Simulation summary

Within DFT (PBEsol), Ga4BAs5 (I-4m2, #119) (-2% axial strain in the [100] direction) is found to have a lowest optical phonon at the zone centre (negative if imaginary) of 57.85 cm⁻¹.
Within DFT (PBEsol), HfCu2Al (P63/mmc, #194) is found to have a lowest optical phonon at the zone centre (negative if imaginary) of 99.98 cm⁻¹, a resistivity from phonons at 300 K (in the basal plane) of 22.49 μΩ cm, a resistivity from phonons at 300 K (along c) of 19.77 μΩ cm, an electron-phonon coupling constant λ of 0.242 and an electrons' mean free path at 300 K of 9.071 nm.